## amorphous InGaZnO4, Zn atom (with a share of the trapped electrons; neighbours O at 1.94, 2.14 and 2.19 Å; nearest metal In at 2.58 Å; 3.68 Å from the defect) at interstitial H (charge -1; as a hydroxyl; nearest metals Ga at 2.5 Å, Ga at 2.5 Å, Zn at 2.6 Å, Zn at 3.0 Å and In at 3.3 Å)
r2SCAN meta-GGA results
remark: not checked against measurements; a learned potential made the glass; it may ionize in a larger cell; metals trap two of the electrons, and in HSE06 such forms are almost never as stable as charge +1; includes a lasting rearrangement of the glass; without the cell's charged background, about 0.2 eV higher per unit of positive charge; with the core hole its sign may differ
initial-state ΔBE(Zn 1s) vs. the Zn mean in the defect-free film: 0.40 eV
ΔE_B(Zn 1s, initial state) with respect to the same site in the defect-free cell: -0.11 eV

## amorphous In-Ga-Zn oxide (In:Ga:Zn = 1:3:6), Zn atom (bonded to 4 O; 3.76 Å from the defect) at an O vacancy holding two H (charge +2; as one H on metal and a hydroxyl; the missing O was bonded to 1 In, 1 Ga and 2 Zn; nearest metals Ga at 1.9 Å, Zn at 2.0 Å, Zn at 2.2 Å, In at 3.1 Å and Ga at 3.5 Å)
r2SCAN meta-GGA results
remark: not checked against measurements; a learned potential made the glass; without the cell's charged background, about 0.2 eV higher per unit of positive charge; with the core hole its sign may differ
initial-state ΔBE(Zn 1s) vs. the Zn mean in the defect-free film: -0.08 eV
ΔE_B(Zn 1s, initial state) with respect to the same site in the defect-free cell: 0.01 eV

## amorphous indium zinc oxide with an atomic In:Zn ratio of 1:3, Zn atom (bonded to 4 O; 2.97 Å from the defect) at an O vacancy holding two H (charge 0; as two H on metals; the missing O was bonded to 3 In and 1 Zn; nearest metals In at 2.1 Å, Zn at 2.1 Å, In at 2.2 Å, In at 2.6 Å and Zn at 2.9 Å)
r2SCAN meta-GGA results
remark: not checked against measurements; a learned potential made the glass; with the core hole its sign may differ
initial-state ΔBE(Zn 1s) vs. the Zn mean in the defect-free film: -0.01 eV
ΔE_B(Zn 1s, initial state) with respect to the same site in the defect-free cell: 0.02 eV

## amorphous In-Ga-Zn-O (In:Ga:Zn = 3:1:2), Zn atom (bonded to 4 O; 2.79 Å from the defect) at interstitial H (charge -1; as a hydroxyl; nearest metals In at 2.4 Å, In at 2.5 Å, Ga at 2.6 Å, Zn at 2.7 Å and Zn at 2.8 Å)
r2SCAN meta-GGA results
remark: not checked against measurements; a learned potential made the glass; metals trap two of the electrons, and in HSE06 such forms are almost never as stable as charge +1; without the cell's charged background, about 0.2 eV higher per unit of positive charge; with the core hole its sign may differ
initial-state ΔBE(Zn 1s) vs. the Zn mean in the defect-free film: 0.61 eV
ΔE_B(Zn 1s, initial state) with respect to the same site in the defect-free cell: 0.67 eV